Computed values

Within rev-vdW-DF2, the band of the bend of OH bonded to Si (mixed with the Si-O stretch of OH bonded to Si; the lower in wavenumber of 2 such; one mode per cell) at the reacting site before the step Hf-O-H* + AlMe3 → Hf-O-AlMe2* + CH4 (earlier: HfCl4 binds at O-H and loses Cl as HCl, then H2O replaces the grafted group's Cl with OH, releasing HCl (three times)) on OH-terminated α-cristobalite SiO₂(101) with 4.9 single Si-OH groups per nm² (cell area 1.6 nm²) (remark: not checked against measurements) is found to have an IR intensity per cell with the field normal to the surface of 3.5 km/mol.